Simulation summary

1. rock-salt magnesium oxide, Mg-site Re (ReMg), Q = +3, spin-1 state, approximately tetragonal D4h symmetry: r2SCAN on HSE06 geometries spin population summed over all Mg atoms 0.03 electrons, spin population summed over all O atoms 0.55 electrons, spin population summed over all Re atoms 1.43 electrons